r2SCAN+rVV10 gives MgH2Te2 (space group P-3m1) a total magnetic moment per atom of 0.00 μB per atom.
DFT-r2SCAN gives Zn11Pb (space group I41/amd) a total magnetic moment per atom of 0.00 μB per atom.
r2SCAN+rVV10 predicts that CsRbCdSiSe4 (space group Pca21) has a total magnetic moment per atom of 0.00 μB per atom.
r2SCAN+rVV10 gives Bi2SbAs (space group R3m) a total magnetic moment per atom of 0.00 μB per atom.
DFT-r2SCAN gives Cs2TlCuGeTe4 (space group P212121) a total magnetic moment per atom of 0.00 μB per atom.
r2SCAN+D4 predicts that hafnium pentatelluride (HfTe5) (space group Cmcm) has a total magnetic moment per atom of 0.00 μB per atom.
r2SCAN+D4 gives TaSi2P4 (space group R3m) (remark: the magnetic order is undecided) a total magnetic moment per atom of 0.05 μB per atom.
r2SCAN+U gives Li16Hf8WMo7O48 (space group R3) a total magnetic moment per atom of 0.00 μB per atom.
DFT-r2SCAN gives TiMnPt2Si2 (space group Pmn21) a total magnetic moment per atom of 0.55 μB per atom.
PBE0 gives MgSi4(CN2)3N4 (space group P2) a total magnetic moment per atom of 0.00 μB per atom.
DFT-r2SCAN gives Ni6Si2B (space group P-62m) a total magnetic moment per atom of 0.00 μB per atom.
DFT-r2SCAN gives SrNi3Sb2As (space group P42/mmc) a total magnetic moment per atom of 0.00 μB per atom.
r2SCAN+rVV10 gives B3N3H2 (space group P21/m) a total magnetic moment per atom of 0.00 μB per atom.
r2SCAN+U gives Sr3Cu4O8 (space group P21/c) a total magnetic moment per atom of 0.00 μB per atom.
DFT-PBEsol predicts that MnIrP8 (space group C2/c) has a total magnetic moment per atom of 0.00 μB per atom.
DFT-r2SCAN predicts that NaZnSnBi (space group P212121) has a total magnetic moment per atom of 0.00 μB per atom.
r2SCAN+rVV10 gives CsNdCuTe3 (space group Cmcm) (remark: 4f moments left out) a total magnetic moment per atom of 0.00 μB per atom.
DFT-r2SCAN predicts that Ni3Cu5Zn5Ga2 (space group P4mm) (remark: the magnetic order is undecided) has a total magnetic moment per atom of 0.01 μB per atom.
DFT-r2SCAN gives ZnGa2HfN4 (space group Pmn21) a total magnetic moment per atom of 0.00 μB per atom.
DFT-PBEsol gives scandium monocarbide (ScC) (space group P-6m2) a total magnetic moment per atom of 0.00 μB per atom.
DFT-HSE06 predicts that Cs2WO3(TeO3) (space group Pnma) has a total magnetic moment per atom of 0.00 μB per atom.
r2SCAN+U gives MoO3 (space group Pna21) a total magnetic moment per atom of 0.00 μB per atom.
r2SCAN+rVV10 predicts that InPCl8 (space group I-4) has a total magnetic moment per atom of 0.00 μB per atom.
r2SCAN+U predicts that iron(III) niobate (FeNbO4) (space group Pbcn) has a total magnetic moment per atom of 0.00 μB per atom.